| formula | system | functional | remark | ¹⁷O quadrupole coupling C_Q (eQV_zz/h) [MHz] |
|---|---|---|---|---|
| amorphous InGaZnO4 of low density (4.75 g/cm³) | O atom (bonded to 1 In and 2 Ga at 1.83 to 2.14 Å), defect-free, quenched sample 4 | r2SCAN with semicore states | such values missed their lab check; a learned potential made the glass | 4.85 |